{"compound": "WBaAs₃", "space_group": "C2/m", "system": "pressure: 3 GPa", "method": "r2SCAN", "average DOS within approximately ±0.2 eV of the Fermi level [states/eV per atom]": 0.323}
{"compound": "AuLaSi₂", "space_group": "R3̄m", "system": "lattice fixed to that of LaRhSi₂", "method": "PBEsol+SOC", "average DOS within approximately ±0.2 eV of the Fermi level [states/eV per atom]": 0.166, "mean Fermi speed [10⁵ m/s]": 4.558}
{"compound": "Au3Cu5", "space_group": "Cmmm", "system": "at 9 GPa", "method": "WC", "average DOS within approximately ±0.2 eV of the Fermi level [states/eV per atom]": 0.282}
{"compound": "GaV₂C MAX phase", "system": "uniaxial strain ∥ [112̄0]: +2.4%", "method": "PBEsol", "average DOS within approximately ±0.2 eV of the Fermi level [states/eV per atom]": 0.563, "strain energy [meV per atom]": 6.076, "stress along the uniaxial loading direction (positive for tension) [GPa]": 6.970}
{"compound": "Pt₃Pd", "space_group": "I4/mmm", "method": "r2SCAN", "average DOS within approximately ±0.2 eV of the Fermi level [states/eV per atom]": 1.758, "mean Fermi speed [10⁵ m/s]": 3.227, "direction-averaged Drude plasma frequency [eV]": 6.831, "basal-plane Drude plasma energy ħω_p [eV]": 7.128, "intraband plasma frequency ωp (E ∥ c) [eV]": 6.195, "direction-averaged ρλ [10⁻¹⁶ Ω m²]": 4.738}
{"compound": "1T-NbSe2", "space_group": "P-3m1", "method": "MN12-SX", "average DOS within approximately ±0.2 eV of the Fermi level [states/eV per atom]": 0.492, "mean Fermi speed [10⁵ m/s]": 5.479}
{"compound": "BaSr", "space_group": "Pm-3m", "method": "HSE03", "average DOS within approximately ±0.2 eV of the Fermi level [states/eV per atom]": 1.343, "mean Fermi speed [10⁵ m/s]": 2.645}
{"compound": "Au₈NbTa", "space_group": "Cmmm", "method": "vdW-DF-cx", "average DOS within approximately ±0.2 eV of the Fermi level [states/eV per atom]": 0.462}